First-principles data

crystal	space group	method	result
CoCrO₄H₂	P3̄m1	r2SCAN+U	1s-projected electron count per H site in the occupied bands 0.3; centre of gravity of the occupied H 1s states with respect to the top of the valence band -7.45 eV
C₁₈H₁₈GeSn	P1̄	r2SCAN+rVV10	5s-projected electron count per Sn site in the occupied bands 1.1; centre of gravity of the occupied Sn 5s states with respect to the top of the valence band -6.33 eV; 5p-projected electron count per Sn site in the occupied bands 2.1; centre of gravity of the occupied Sn 5p states with respect to the top of the valence band -2.10 eV; 4s-projected electron count per Ge site in the occupied bands 1.2; centre of gravity of the occupied Ge 4s states with respect to the top of the valence band -8.31 eV
VRhSn	F-43m	DFT (r2SCAN)	3d-projected electron count per V site in the occupied bands 3.8; centre of gravity of the occupied V 3d states with respect to the top of the valence band -1.21 eV; 4d-projected electron count per Rh site in the occupied bands 8.3; centre of gravity of the occupied Rh 4d states with respect to the top of the valence band -2.84 eV; 5s-projected electron count per Sn site in the occupied bands 1.4; centre of gravity of the occupied Sn 5s states with respect to the top of the valence band -7.52 eV
CoAuSe₂	R3̄m	DFT (r2SCAN)	3d-projected electron count per Co site in the occupied bands 7.7; E_F-referenced center of mass of the occupied Co 3d partial DOS -2.13 eV; 5d-projected electron count per Au site in the occupied bands 9.6; E_F-referenced center of mass of the occupied Au 5d partial DOS -3.73 eV; 4p-projected electron count per Se site in the occupied bands 4.5; E_F-referenced center of mass of the occupied Se 4p partial DOS -4.16 eV
Sr₄S₃	R3̄m	r2SCAN+rVV10	3p-projected electron count per S site in the occupied bands 5.4; E_F-referenced center of mass of the occupied S 3p partial DOS -4.19 eV
Y5Rh2Ga	I4/mcm	DFT (r2SCAN)	4d-projected electron count per Y site in the occupied bands 1.9; E_F-referenced center of mass of the occupied Y 4d partial DOS -1.92 eV; 4d-projected electron count per Rh site in the occupied bands 8.4; E_F-referenced center of mass of the occupied Rh 4d partial DOS -2.63 eV; 4s-projected electron count per Ga site in the occupied bands 1.2; E_F-referenced center of mass of the occupied Ga 4s partial DOS -6.23 eV
Ag3Au4Ga	Immm	DFT (r2SCAN)	4d-projected electron count per Ag site in the occupied bands 9.9; E_F-referenced center of mass of the occupied Ag 4d partial DOS -4.74 eV; 5d-projected electron count per Au site in the occupied bands 9.7; E_F-referenced center of mass of the occupied Au 5d partial DOS -4.54 eV; 4s-projected electron count per Ga site in the occupied bands 1.4; E_F-referenced center of mass of the occupied Ga 4s partial DOS -6.84 eV
Rb2IrTe3O12	C2/m	DFT (r2SCAN)	5p-projected electron count per Te site in the occupied bands 1.2; centre of gravity of the occupied Te 5p states with respect to the top of the valence band -7.42 eV; 2p-projected electron count per O site in the occupied bands 4.9; centre of gravity of the occupied O 2p states with respect to the top of the valence band -4.19 eV